Calculated properties

Crystal, System, Theory, Remark, Result
low-density non-crystalline InGaZnO4 (mass density 5.24 g/cm³), "Zn atom (bonded to 4 O at 1.94 to 2.14 Å), pristine, quenched model 8", HSE06 on r2SCAN geometries, such values missed their lab check; a learned potential made the glass, nuclear quadrupole coupling constant C_Q of ⁶⁷Zn 29.8 MHz
amorphous 1:1:2 indium-gallium-zinc oxide, "Zn atom (neighbours O at 1.80, 1.87 and 2.01 Å; nearest metal In at 2.81 Å; 2.45 Å from the defect) at an O vacancy (charge +2; the missing O was bonded to 3 In and 1 Zn; nearest metals In at 2.1 Å, In at 2.2 Å, Zn at 2.4 Å, In at 2.8 Å and Zn at 3.5 Å)", DFT-r2SCAN, such values missed their lab check; a learned potential made the glass; includes a lasting rearrangement of the glass, nuclear quadrupole coupling constant C_Q of ⁶⁷Zn 49.6 MHz; EFG asymmetry parameter η 0.76